Calculated properties

Compound, Space group, Functional, Remark, Mixing energy relative to Y2Sc3N5 and Ga2Sc3N5 in the C2/m structure [meV per atom]
YGaSc3N5, No. 8, AM05, doubtful: it includes the strain energy of another functional's geometry, 30.40